WNb6Si (space group Pm-3) by SevenNet-0 (machine-learned potential) (remark: without LO-TO splitting) → ω_max(Γ) 231 cm^-1
Ga2La (space group P6/mmm), -2.4% isotropic strain within the (11-20) plane by PET-MAD-S 1.6 (machine-learned potential) (remark: without LO-TO splitting) → ω_max(Γ) 236 cm^-1
FeZr5 (space group C2/m) by EAM (force field) (remark: without LO-TO splitting) → ω_max(Γ) 230 cm^-1
ordered In0.25Ga0.75P0.5Sb0.5 (space group Cmm2) by MACE-MPA-0 (machine-learned potential) (remark: without LO-TO splitting) → ω_max(Γ) 321 cm^-1
Ti2V3Fe (space group R-3m) by SevenNet-0 (machine-learned potential) (remark: without LO-TO splitting) → ω_max(Γ) 293 cm^-1
Ag6MnTi (space group P4/mmm) by MACE-MPA-0 (machine-learned potential) (remark: without LO-TO splitting) → ω_max(Γ) 167 cm^-1
Ga4Pb4GeS12 (space group P-421c), +2.4% isotropic strain within the (001) plane by HSE06 (remark: without LO-TO splitting) → ω_max(Γ) 398 cm^-1
Cu6Co (space group C2/m) by MACE-MPA-0 (machine-learned potential) (remark: without LO-TO splitting) → ω_max(Γ) 231 cm^-1
BaAu3Ni2 (space group P6/mmm) by PBEsol (remark: without LO-TO splitting) → ω_max(Γ) 237 cm^-1
CoPt6Si7 (space group P4/mmm) by MACE-MPA-0 (machine-learned potential) (remark: doubtful: it relaxed to a cell whose proportions differ from the given one's by over 8%; without LO-TO splitting) → ω_max(Γ) 332 cm^-1
C10Br8N2 (space group P21/c), pressurized to 2 GPa by MACE-MPA-0+D3(BJ) (machine-learned potential) (remark: without LO-TO splitting) → ω_max(Γ) 2036 cm^-1
PaAsTe (space group P4/nmm) by PBEsol (remark: without LO-TO splitting) → ω_max(Γ) 189 cm^-1